We ran harmonic transition-state theory on RPBE//rev-vdW-DF2 on the conversion of adsorbed Ru(acac)3 into adsorbed Ru(CH3C(O)CHC(CH2)O)(acac)2 plus adsorbed H on Ru(0001) covered beforehand with 5.7 NH per nm² (1.59 nm² cell, acac: acetylacetonate) (remark: any barrier to entering the layer is left out; may be too fast, as any rise to the separated fragments isn't counted) and found that its log10 of the reaction probability per collision from the gas (300 °C, if the layer doesn't block it) is -32.7.

We ran harmonic transition-state theory on r2SCAN+rVV10//rev-vdW-DF2 on (CH3)2NNH2* dissociation to CH3N(CH2)NH2* and H* on the Rh(111) surface with 1.9 preadsorbed EtCp ligands per nm² (periodic surface cell of 1.57 square nanometres) (remark: the same calculation in rev-vdW-DF2 missed its lab check on clean surfaces' barriers; any barrier to entering the layer is left out; the slab's lower magnetic state isn't used; may be too fast, as any rise to the separated fragments isn't counted) and found that its log10 of the reaction probability per collision from the gas (300 °C, if the layer doesn't block it) is 0.0.

When the reaction Mo(PhEt)2* → Mo(PhEt)* + PhEt* on Mo(110) precovered with 9.1 NH per nm² (1.75 nm² cell, PhEt: ethylbenzene) is calculated with harmonic transition-state theory on r2SCAN+rVV10//rev-vdW-DF2 (remark: the same calculation in rev-vdW-DF2 missed its lab check on clean surfaces' barriers; the layer has a lower arrangement that the search missed; the path may rise further; only an estimate, as no saddle converged; may be too fast, as any rise to the separated fragments isn't counted), the log10 of the reaction probability per collision from the gas (300 °C, if the layer doesn't block it) is -8.3.

We ran harmonic transition-state theory on RPBE//rev-vdW-DF2 on the dissociation of adsorbed Ir(CH2CHCH2)3 to adsorbed Ir(CH2CHCH2)2 and CH2CHCH2 on the Ir(211) surface with CO preadsorbed at a coverage of 7.7 nm⁻² (periodic surface cell of 1.82 square nanometres) (remark: any barrier to entering the layer is left out; may be too fast, as any rise to the separated fragments isn't counted) and found that its log10 of the reaction probability per collision from the gas (300 °C, if the layer doesn't block it) is -26.6.